crystal & symmetry & functional & remark & calculated min. direct gap [eV] \\
\hline
MoSTe & P-3m1, trigonal & PBE+D3(BJ) & doubtful: the gap is so narrow that the bands may be crossed or inverted & 1.330 \\